Computed values

According to r²SCAN-D4/SMD//B3LYP-D4, the aqueous cleavage of the Si-O bond of Si(OSiH3)(OH)F-OSiH3 (a cluster model of SiO2) by acid hydrolysis with H3O⁺ (3 further explicit waters, etchant at 1 mol/L, associative path) (remark: this method missed its lab check; probably too high, as the hydronium must stay beside the bond) has a ΔG(separated reactants → product complex) at 25 °C of 44.3 kJ mol⁻¹. According to r²SCAN ΔSCF on HSE06 geometries, an N atom (bonded to 3 Si at 1.68 to 1.71 Å; 3.6 Å into the amorphous Si3N4 from the interface at the N face (000-1) of GaN) in a stack of Si3N4/GaN stack with interfaces on the polar GaN faces (remark: atoms' shifts narrowly missed their lab check; one small model of the interface; includes this model's interface dipole) has a N 1s core-electron binding energy shift (ΔCEBE), with the GaN interior average set to zero of -0.18 eV. At the r²SCAN+rVV10 level, the reaction O-AlMe2* + NH3 → O-AlMe(NH2)* + CH4 (co-reactant's ligand exchange; following O-H* + AlMe3 → O-AlMe2* + CH4; the grafted Al is bonded to one O and one OH of the surface) on α-cristobalite SiO2(101) surface with a single-silanol density of 4.9 nm⁻² (surface supercell of 1.63 nm²) (remark: not checked against measurements) shows a pre-reaction adsorption energy, negative when bound of -0.99 eV, a reaction energy at the most stable site found, from separated reactants to separated products of -1.23 eV and a reaction energy ΔE, separated reactants → adsorbed products (before desorption) of -0.60 eV. At the r2SCAN meta-GGA level, an O atom (bonded to 1 In and 3 Zn; 2.92 Å from the defect) at an O vacancy holding two H (charge 0; as two H on metals; the missing O was bonded to 3 In; nearest metals In at 2.0 Å, In at 2.2 Å, In at 2.5 Å, Zn at 2.6 Å and In at 3.6 Å) in amorphous In-Ga-Zn-O (In:Ga:Zn = 3:1:1) (remark: not checked against measurements; a learned potential made the glass; with the core hole its sign may differ) shows an initial-state O 1s core-level shift (CLS) from the mean O binding energy in the defect-free film of -0.04 eV and an O 1s binding energy shift without final-state effects, relative to the same atom in the absence of the defect of 0.01 eV. According to r2SCAN meta-GGA, an O atom (bonded to 4 In; 3.25 Å from the defect) at an O vacancy holding one H (charge +1; as H on metal; the missing O was bonded to 2 In, 1 Ga and 1 Zn; nearest metals Ga at 1.9 Å, Zn at 2.5 Å, In at 2.7 Å, In at 3.1 Å and In at 3.6 Å) in amorphous In-Ga-Zn-O (In:Ga:Zn = 3:2:1) (remark: not checked against measurements; a learned potential made the glass; without the cell's charged background, about 0.2 eV higher per unit of positive charge; with the core hole its sign may differ) has an initial-state O 1s core-level shift (CLS) from the mean O binding energy in the defect-free film of -0.42 eV and an O 1s binding energy shift without final-state effects, relative to the same atom in the absence of the defect of 0.03 eV. According to PBE0-D3(BJ)/SMD//B3LYP-D4 with no outer waters and a literature proton hydration energy, the aqueous equilibrium [RuF(OH)(H2O)4]²⁺ ⇌ [RuF(OH)2(H2O)3]⁺ + H⁺ (remark: the same calculation in ωB97M-V/SMD missed its lab check; the method's mean absolute error on like measurements is 4.1 log units) has an acid dissociation constant (pKa) at 25 °C of -7.4. At the harmonic transition-state theory on rev-vdW-DF2 level, the reaction Si(CH3)3(N(C(CH3)(NCH3))(CH3))* → Si(CH3)2(N(C(CH3)(NCH3))(CH3))* + CH3* on Ir(111) (remark: this method missed its lab check on barriers) shows a 200 °C forward rate constant, log10(k/s⁻¹) of 5.5, a 300 °C forward rate constant, log10(k/s⁻¹) of 6.6, a 400 °C forward rate constant, log10(k/s⁻¹) of 7.4, a common logarithm of the rate constant of the back reaction in s⁻¹ per site, at 300 °C and unit coverages of -4.3 and a log10 of the reactive sticking coefficient at 300 °C of 0.0. At the LAK on r²SCAN geometries level, an O atom (neighbours In at 2.03 Å (which has 4 O), In at 2.15 Å (5 O), In at 2.26 Å (6 O); 2.08 Å from the defect) at an O vacancy holding one H (charge 0; as H on metal; the missing O was bonded to 3 In and 1 Zn; nearest metals Zn at 2.1 Å, In at 2.1 Å, In at 2.2 Å, In at 2.4 Å and In at 3.4 Å) in amorphous In-Zn oxide (In:Zn = 5:1) (remark: not checked against measurements; a learned potential made the glass; it may ionize in a larger cell; this form is never the stable one in HSE06) shows a one-third of the trace of the ¹⁷O hyperfine tensor of -43.2 MHz, a principal ¹⁷O HFCC (smallest in magnitude) of -29.6 MHz, a ¹⁷O hyperfine tensor eigenvalue of second-largest magnitude of -29.9 MHz and a ¹⁷O hyperfine coupling Azz (largest-magnitude principal value) of -70.2 MHz. At the PBE0-D3(BJ)//ωB97X-D3(BJ) level, the gas-phase dissociative electron attachment e⁻ + La(iPrCp) → La⁻ + iPrCp (remark: not checked against measurements; a ground state's spin is unsure; an atom's spin-orbit lowering may be too small) shows a thermochemical threshold at 0 K of 3.62 eV. According to r²SCAN+rVV10, the reaction Ge-O + H2 → Ge-H + H-O of one molecule with one Ge-O bond in amorphous GeO2 (at one 1.75 Å bond picked as typical, with the attacked Ge bonded to 4 O, and the leaving O to 2 Ge at an angle of 132° to the bond) (remark: not checked against measurements; a learned potential made the glass) has an initial-state energy (molecule next to the bond) referenced to the free gas and the bare glass of -0.08 eV. According to ωB97M-V//ωB97X-D3(BJ), dissociative ionization of gaseous PCl4 into PCl3 + Cl⁺ + 2 e⁻ by electron impact (remark: not checked against measurements) has a thermochemical threshold at 0 K of 13.89 eV. At the r²SCAN+rVV10 level, Hf0.5Zr0.5O2 with the tetragonal P42/nmc structure (+1% biaxial strain relative to the polar phase's (001) plane, lowest-energy orientation for this phase, one Hf16Zr16O64 SQS cell) shows a Q_Bader(Hf), mean of 2.73 e, a Q_Bader(Zr), mean of 2.69 e and a Q_Bader(O), mean of -1.36 e. According to r²SCAN-D4//ωB97X-D3(BJ), the gas-phase dissociative electron attachment e⁻ + TaCl5(CO) → TaCl4(CO)⁻ + Cl (remark: not checked against measurements) has a thermochemical threshold at 0 K of 0.71 eV. At the ωB97X-D3(BJ) level, gaseous RuH2F⁺ (quintet, rearranged, cation of: fluorodihydridoruthenium) shows a harmonic vibrational wavenumber (mode 1 of 6, in increasing order) of 51 cm-1, a harmonic vibrational wavenumber (mode 2 of 6, in increasing order) of 95 cm-1, a harmonic vibrational wavenumber (mode 3 of 6, in increasing order) of 675 cm-1, a harmonic vibrational wavenumber (mode 4 of 6, in increasing order) of 748 cm-1, a harmonic vibrational wavenumber (mode 5 of 6, in increasing order) of 958 cm-1 and a harmonic vibrational wavenumber (mode 6 of 6, in increasing order) of 4014 cm-1. According to HSE06 on r²SCAN geometries, an O atom (bonded to 2 In, 1 Ga and 1 Zn; 2.60 Å from the defect) at interstitial H (charge +1; as a hydroxyl; nearest metals In at 2.5 Å, Zn at 2.5 Å, Zn at 2.7 Å, Zn at 2.7 Å and In at 2.7 Å) in amorphous InGaZnO4 quenched at 270 K/ps (remark: such values missed their lab check; a learned potential made the glass) has a ¹⁷O C_Q of -1.27 MHz. At the DFT (PBEsol) level, the step edge parallel to [1-11] between (110) terraces of AlNi (Pm-3m) (stepped (5 4 -1) face without reconstruction, monolayer steps, 10.5 Å terrace width, 8-coordinate Ni atom counting bonds up to 2.98 Å) shows an atomic shift from the bulk-truncated position perpendicular to the vicinal plane (positive toward the vacuum) of -0.22 Å, an average relative bond-length change Δd/d_bulk of -3.5 % and an εd − EF (occupied states only) of -1.81 eV. At the rev-vdW-DF2//r²SCAN+rVV10 level, SiMe2(OMe)2 adsorbed on hydroxylated α-Al2O3(0001), with 15.3 bridging OH per nm² (molecular adsorbate, areal density 0.73 nm⁻²) (remark: not checked against measurements) shows an adsorbate binding energy Eb (more negative = stronger binding) of -0.73 eV. At the transition-state theory on rev-vdW-DF2//r²SCAN+rVV10 level, MoO2Br2 adsorbed on a full inhibitor layer of bis(dimethylamino)dimethylsilane (bound by SiMe2(NMe2)2 → SiC4H12N* + C2H6N*; 1.1 per nm²), less one molecule per cell, on pristine TiN(100) (1.78 nm² supercell, gas pressure 10 Pa) (remark: not checked against measurements; its electronic state is in doubt; with estimated vibrations) shows a log10 of the equilibrium fractional coverage of the molecular (non-dissociated) precursor state at 400 °C, ignoring its reactions of 0.0. At the rev-vdW-DF2 level, CH2CH on Ru(10-15) (remark: this method missed its lab check) shows a formation energy referenced to gas-phase CH4 and H2 of 1.14 eV. According to rev-vdW-DF2//r²SCAN+rVV10, the reaction Ru(dmbd)(CO)3 → Ru(dmbd)(CO)2* + CO* (Ru(dmbd)(CO)3 = tricarbonyl(2,3-dimethylbutadiene)ruthenium) at a full inhibitor layer of pyridine (bound by pyridine → C5H4N* + ½ H2; 4.7 per nm²), less one molecule per cell, on clean Cu(111) surface (supercell area of 1.48 nm²) (remark: not checked against measurements; an unconfirmed saddle) has a transition-state level, with the zero of energy at the separated reactants of 1.36 eV and an activation barrier relative to the adsorbed state of 2.13 eV. According to HISS, an O vacancy with 2 added F near the a-SiO2/a-InGaZnO4 interface (model 2) (distance from interface 2 into the amorphous InGaZnO4: 0.5 Å) (remark: one site in one model; shallow levels aren't counted) has a charge state stable throughout the band gap of amorphous InGaZnO4 of 0.00 e. At the r2SCAN meta-GGA level, an In atom (with a share of the trapped electrons; neighbours O at 2.10, 2.17, 2.19 and 2.23 Å; nearest metal In at 2.88 Å; 3.65 Å from the defect) at interstitial H (charge -1; as a hydroxyl; nearest metals Zn at 2.3 Å, Zn at 2.3 Å, Zn at 2.4 Å, Zn at 2.5 Å and Zn at 2.7 Å) in amorphous In-Zn oxide (In:Zn = 1:3) (remark: not checked against measurements; a learned potential made the glass; it may ionize in a larger cell; metals trap two of the electrons, and in HSE06 such forms are almost never as stable as charge +1; includes a lasting rearrangement of the glass; without the cell's charged background, about 0.2 eV higher per unit of positive charge; with the core hole its sign may differ) shows an initial-state In 1s core-level shift (CLS) from the mean In binding energy in the defect-free film of 0.14 eV and an In 1s binding energy shift without final-state effects, relative to the same atom in the absence of the defect of 0.72 eV. At the r²SCAN+rVV10 level, one Ir atom on a substrate-free 1H-MoS2 single layer with an isolated S vacancy in the upper atomic plane of S (adsorption minimum, atom coming from beneath the sheet) shows a QTAIM charge of Ir of 0.21 e, an Ir magnetic moment (Hirshfeld) of 0.62 μ_B, a M_tot of 1 μ_B, a minimum Ir–S distance of 2.20 Å and a minimum Ir–Mo distance of 2.66 Å. According to r²SCAN-D4//ωB97X-D3(BJ), gaseous CuI (name: copper monoiodide) (remark: not checked against measurements; probably a little low, as the bonds to iodine come out too short) has a vertical electron affinity of 1.54 eV and a vertical detachment energy of the anion of 1.72 eV. According to HSE06 hybrid DFT, the point defect V_Si in beta-Si3N4 (charge -3, spin 1/2, about Cs symmetry, nucleus: Si with 4 N at 1.66 to 1.76 Å, 3.7 Å from the atom with the most spin, mean of 2 alike) has an integrated spin magnetization in the atom's Voronoi volume of 0.008 electrons, a net p-electron spin within the atom's projector augmented-wave sphere of 0.001 electrons and a d-orbital spin population in the atom's PAW sphere of 0.004 electrons. At the r²SCAN + Boltzmann transport with a constant mean free path level, Rh5Ga2As (Pbam) (r2SCAN structure, axes c < a < b) (remark: not checked against measurements) shows a transverse ordinary magnetoresistance Δρ/ρ0 (three-axis mean, B × mean free path = 100 T·nm) of 2.4 %, a transverse ordinary magnetoresistance Δρ/ρ0 (three-axis mean, B × mean free path = 1000 T·nm) of 55 %, an orbital magnetoresistance with field parallel to current (average of three axes, B times mean free path = 100 T nm) of 1.2 % and an orbital magnetoresistance with field parallel to current (average of three axes, B times mean free path = 1000 T nm) of 23 %. At the harmonic transition-state theory on r²SCAN+rVV10//rev-vdW-DF2 level, the reaction AlH2(N(CH3)2)* → AlH(N(CH3)2)* + H* on Mo(110) (remark: the same calculation in rev-vdW-DF2 missed its lab check on barriers) shows a 200 °C forward rate constant, log10(k/s⁻¹) of 12.7, a 300 °C forward rate constant, log10(k/s⁻¹) of 12.8, a 400 °C forward rate constant, log10(k/s⁻¹) of 12.8 and a log10 of the reactive sticking coefficient at 300 °C of 0.0. According to r²SCAN with half a core hole, an O atom (neighbours Ga at 1.91 Å (which has 4 O), In at 2.14 Å (5 O), In at 2.14 Å (5 O); 2.58 Å from the defect) at an O vacancy (charge +2; the missing O was bonded to 3 In; nearest metals In at 2.1 Å, In at 2.2 Å, In at 2.6 Å, In at 2.7 Å and Zn at 3.6 Å) in amorphous In-Ga-Zn-O (In:Ga:Zn = 3:1:2) (smeared by 1 eV, energy axis anchored to the peak position measured for ZnO) (remark: not checked against measurements; a learned potential made the glass) has an O K-edge XAS peak cross-section (1st of 3 peaks) of 1.24 Mb, an O K-edge XAS peak cross-section (peak 2 of 3) of 0.87 Mb and a maximum cross-section of the 3rd of 3 peaks in the O K-edge absorption spectrum of 0.61 Mb. According to PBE0-D3(BJ)//ωB97X-D3(BJ), gaseous MoCpH(CO)2⁺ (doublet, cation of: dicarbonyl(cyclopentadienyl)hydridomolybdenum) has an electronic energy difference E(quartet) − E(doublet) of 0.41 eV. At the RPBE//rev-vdW-DF2 level, D023 Al3Hf (remark: not checked against measurements) shows a Gf at 200 °C (harmonic phonon calculation) of -0.358 eV per atom, a Gf at 300 °C (harmonic phonon calculation) of -0.352 eV per atom and a Gf at 400 °C (harmonic phonon calculation) of -0.346 eV per atom. According to r²SCAN on PBEsol geometries, a random distribution of copper vacancies in AlCu (C2/m) (3.0 defects per 100 lattice sites, i.e. 6% of the Cu sublattice) has a DOS at EF of 0.22 states/(eV atom). According to DD-RSH-CAM, the point defect Ir_Ge in zincblende GeSi (remark: spin-orbit coupling matters here, and is left out; less sure for a partly filled d or f shell; not converged with the cell's size) has a (0/+1) donor level above the valence band of 0.31 eV, a (0/+1) donor level below the conduction band of 0.70 eV, a (-1/0) acceptor level above the valence band of 0.69 eV and a (-1/0) acceptor level below the conduction band of 0.32 eV.